{"formula": "Li4NI", "sg": "P4/nmm", "xc": "optB88-vdW", "CBM effective mass [m_e]": 0.28}
{"formula": "ScTiTaO6", "sg": "P-31c", "xc": "r²SCAN", "remark": "doubtful", "CBM effective mass [m_e]": 1.91}
{"formula": "trigonal Ag1 Cs1 F6 Pt1", "sg": "#149", "case": "using the RbAgPtF6 cell parameters", "xc": "HSE", "CBM effective mass [m_e]": 3.13}
{"formula": "cubic Ba1 Bi1 Hg1 Na1", "sg": "#216", "case": "biaxial ε∥ = +0.5%, (111) plane", "xc": "HSE", "remark": "doubtful", "CBM effective mass [m_e]": 0.39}
{"formula": "KMnCl3", "sg": "Pm-3m", "case": "-3% biaxial strain in the (111) plane", "xc": "HSE", "CBM effective mass [m_e]": 0.37}
{"formula": "orthorhombic Ga2 S1 Te2", "sg": "#44", "case": "biaxial ε∥ = -1.5%, (100) plane", "xc": "optB88-vdW", "CBM effective mass [m_e]": 0.15}
{"formula": "monoclinic As5 B6 Sb1", "sg": "#8", "case": "biaxial ε∥ = -1%, (001) plane", "xc": "GGA-PBEsol", "CBM effective mass [m_e]": 0.29}
{"formula": "orthorhombic N1 O1 Sb1", "sg": "#24", "case": "uniaxial [001] strain of -3%", "xc": "HLE17", "CBM effective mass [m_e]": 0.70}
{"formula": "rhombohedral Ge5 Si3", "sg": "#160", "case": "biaxial ε∥ = +1.5%, (0001) plane", "xc": "GGA-PBEsol", "remark": "doubtful: the gap is so narrow that the bands may be inverted", "CBM effective mass [m_e]": 0.11}
{"formula": "orthorhombic Mg2 N3 P1", "sg": "#36", "case": "+2.4% equibiaxial strain in (100), other strain components zero", "xc": "HSE", "CBM effective mass [m_e]": 0.38}
{"formula": "tetragonal Cu2 Se4 Zn1 Zr1", "sg": "#121", "xc": "r²SCAN", "CBM effective mass [m_e]": 0.63}
{"formula": "CuHSe", "sg": "Ama2", "xc": "GGA-PBEsol", "remark": "doubtful: the gap is so narrow that the bands may be inverted", "CBM effective mass [m_e]": 0.13}